Calculated properties

MACE-MPA-0 (machine-learned potential) run on Ni₅Ir (No. 12) finished: bulk modulus B = 235 GPa
SevenNet-l3i5 (machine-learned potential) run on IrRuMnNb (No. 216) finished: Voigt–Reuss–Hill shear modulus = 34.41 GPa, isotropic Young's modulus in the Voigt–Reuss–Hill (VRH) scheme = 98.54 GPa, C11 = 243.2 GPa, C12 = 240.5 GPa, C44 = 108.2 GPa, VRH Poisson's ratio = 0.432
optB88-vdW run on tungsten diphosphide (No. 12), Ag(W), doped with 16.7% silver finished: DOS within ~0.4 eV of E_F = 0.356 states/eV per atom
HSE06 hybrid DFT run on AlTl₂NaF₆ (No. 225) finished: E_form = -2.84 eV per atom
DFT-LDA run on CoNi3Al4 (Pmmm), Ag substituting for Ni (site 1 of 2), 16.7% Ag finished: DOS within ~0.4 eV of E_F = 0.477 states/eV per atom, total spin moment per cell = 0.002 μ_B, highest spin magnetic moment among all atomic sites = 0.001 μ_B
r2SCAN meta-GGA run on NaInSe2 (R-3m), (11-20) surface, 9.9 Å film finished: mean NN distance = 2.710 Å, slab thickness d between the centres of the outermost atoms = 8.270 Å, shortest interatomic distance = 2.571 Å
r2SCAN+SOC run on Bi₂AuSb(11-20) surface (No. 166), d_slab = 10.7 Å (remark: doubtful: it includes the strain energy of another functional's geometry) finished: surface energy per unit area = 0.38 J/m²
DFT-LDA run on BiSc₃Se₄S₂ (No. 11) finished: computed band gap = 1.06 eV
r2SCAN+D3(BJ)-ATM+SOC run on SnSr₄P(101) surface (No. 123), d_slab = 8.7 Å finished: DOS within ~0.2 eV of E_F = 0.477 states/eV per atom
DFT (PBEsol) run on SnZn₄Ag₃Sr₂ (No. 21), Cd(Zn) (site 1 of 3), 1 of 12 replaced finished: ΔE_sub = -0.01 eV
PET-OMat-S (machine-learned potential) run on Ti₂Zr₂Hf₃N₇ (No. 12) finished: E_form = -1.78 eV per atom
r2SCAN meta-GGA run on chalcopyrite copper thiogallate (No. 122), Sn(Ga), 1 of 8 replaced finished: a = 5.351 Å, lattice parameter c = 10.66 Å, average nearest-neighbor distance at the 4-coordinate dopant site = 2.567 Å, volumetric strain based on volume per atom = 2.604 %
HSE06 hybrid DFT run on Zn₃AuIr₂(110) surface (No. 123), d_slab = 4.4 Å finished: work function Φ = 4.63 eV
DFT-LDA run on SrNiSiN (P4/nmm), (100) surface, 7.5 Å film finished: DOS within ~0.2 eV of E_F = 0.285 states/eV per atom
DFT (PBEsol) run on Cu₂SrAsSb(100) surface (No. 129), d_slab = 8.8 Å (remark: doubtful) finished: DOS within ~0.2 eV of E_F = 0.479 states/eV per atom
MACE-MPA-0 (machine-learned potential) run on hafnium disilicide (No. 15), In(Hf), 1 of 10 replaced finished: ΔE_sub = 4.70 eV
HSE06 hybrid DFT run on Cd2Hg2ZnS5 (Cm) finished: computed E_g (direct) = 1.442 eV
r2SCAN+D3(BJ) run on AcZnPO (P4/nmm), (100) surface, 6.1 Å film finished: ionization energy = 3.82 eV
HSE06 hybrid DFT run on Sc6Al2O (Fm-3m), (111) surface, 20.2 Å film finished: DOS within ~0.2 eV of E_F = 0.796 states/eV per atom
PET-OMAD-S (machine-learned potential) run on Ga3AlPAs3 (P3m1), (11-20) surface, 5.9 Å film finished: surface energy per unit area = 0.68 J/m²
HSE06 hybrid DFT run on Mn₆ScGe₆ (No. 191), As(Ge) (site 3 of 3), 1 of 18 replaced finished: DOS within ~0.4 eV of E_F = 0.408 states/eV per atom, spin polarization P close to the Fermi level = -33.91 %, total spin moment per cell = 52.8 μ_B, highest spin magnetic moment among all atomic sites = 3.361 μ_B
DFT (PBEsol) run on Al₂Zn₂Au₅(110) surface (No. 12), d_slab = 8.2 Å finished: DOS within ~0.2 eV of E_F = 0.324 states/eV per atom
r2SCAN+rVV10 run on TiNi(001) surface (No. 62), d_slab = 10.1 Å finished: computed band gap = 0.00 eV [experiment: bulk TiNi (austenite, Pm-3m): band gap 0 eV (metallic, no gap)]
r2SCAN+rVV10 run on L12 Ni₃Ge finished: DOS within ~0.4 eV of E_F = 0.640 states/eV per atom